Task: estimate the HSE06 result for a Sb-on-Si substitution in beta-Si₃N₄ (charge 0, spin 1/2, about Cs symmetry, nucleus: N with 2 Si at 1.70 to 1.71 Å and 1 Sb at 1.99 Å, 1.99 Å from the atom with the most spin) (remark: this charge is never the stable one).
Answer: nitrogen-14 hyperfine interaction tensor eigenvalue closest to zero 26.0 MHz, nitrogen-14 hyperfine interaction tensor eigenvalue with the middle absolute value 26.5 MHz, largest-magnitude principal value of the ¹⁴N hyperfine tensor 37.6 MHz and core spin-polarisation contribution to the ¹⁴N Fermi contact term -2.98 MHz

Task: estimate the HSE06 result for a Pt-on-Ga substitution in wurtzite GaN in P6₃mc (charge 0, spin 3/2, about C3v symmetry, nucleus: N with 3 Ga at 1.93 to 1.94 Å and 1 Pt at 2.10 Å, 2.1 Å from the atom with the most spin, mean of 4 alike).
Answer: nitrogen-14 hyperfine interaction tensor eigenvalue closest to zero 7.01 MHz, nitrogen-14 hyperfine interaction tensor eigenvalue with the middle absolute value 7.33 MHz, largest-magnitude principal value of the ¹⁴N hyperfine tensor 16.9 MHz and core spin-polarisation contribution to the ¹⁴N Fermi contact term -4.70 MHz